Computed values

cubic Cs2NaIrCl6 (Fm-3m), [110] axis strained uniaxially by +1.6% / DFT (PBEsol) / static dielectric constant κ: 7.2
IrPSe (P213) / DFT-LDA / static dielectric constant κ: 19.9
Sc2SnGeO7 (Cm) / r2SCAN meta-GGA / static dielectric constant κ: 12.3
trigonal BaAl2Ge2O8 (P-3) / DFT (PBEsol) / static dielectric constant κ: 8.2
B3 MgTe, [001] axis strained uniaxially by -1% / DFT (PBEsol) / static dielectric constant κ: 7.9; vs experiment: unstrained MgTe (β, wurtzite, P63mc): static permittivity 6.1
tetragonal ZnAlBSe4 (I-4) / DFT (PBEsol) / static dielectric constant κ: 9.3
NaAuBaTeSe (P2), -2.4% uniaxial strain along [010], other dimensions held / DFT (PBEsol) / static dielectric constant κ: 12.1
tetragonal CuMgZnAlTe4 (I-4) / r2SCAN+D4 / static dielectric constant κ: 9.3
tetragonal Rb2SeO2F4 (I4/m), with the lattice vectors of Rb2TeO2F4 / r2SCAN meta-GGA / static dielectric constant κ: 5.8
tetragonal Na2RaSnSe4 (I-42m) / r2SCAN+D3(BJ) / static dielectric constant κ: 10.0
monoclinic Ba2SrPbTeS3 (Pm) / r2SCAN meta-GGA / static dielectric constant κ: 17.5
scheelite ZrGeO4, under biaxial strain of +4.5% in the (001) plane / DFT (PBEsol) / static dielectric constant κ: 21.3
trigonal Mg2SnS3 (P-3m1) / DFT (PBEsol) / static dielectric constant κ: 35.7
CsIBr6 (R-3m), on the lattice of CsICl6 / DFT (PBEsol) (remark: doubtful) / static dielectric constant κ: 19.3
monoclinic InGa2P2As (Cm) / DFT (PBEsol) (remark: doubtful) / static dielectric constant κ: 14.4
CsAlSeS (Ama2), -0.5% uniaxial strain along [001] / DFT (PBEsol) / static dielectric constant κ: 7.5
monoclinic CsNaIn2O2 (Cm) / DFT (PBEsol) / static dielectric constant κ: 11.0
orthorhombic MgCdZn4Se2Te4 (C222), strained +3.6% in shear between [100] and [010] / DFT (PBEsol) (remark: doubtful) / static dielectric constant κ: 11.0
trigonal LaZrBiO6 (P312), with the lattice vectors of LaZrSbO6 / DFT (PBEsol) / static dielectric constant κ: 20.1
tetragonal ScAl4Sb5 (I-4) / DFT (PBEsol) / static dielectric constant κ: 13.8
cubic Rb2LiTlCl6 (Fm-3m) / r2SCAN meta-GGA / static dielectric constant κ: 14.4
cubic Mg2GeO4 (Fd-3m) / r2SCAN meta-GGA / static dielectric constant κ: 8.0
orthorhombic Na2AlInH8 (Amm2) / r2SCAN meta-GGA / static dielectric constant κ: 7.2
phenacite-type Ge3N4, strained +1.2% in shear between [1-100] and [11-20] / DFT (PBEsol) / static dielectric constant κ: 10.2; vs experiment: Ge3N4 (phase not stated): static permittivity 6.5 (film)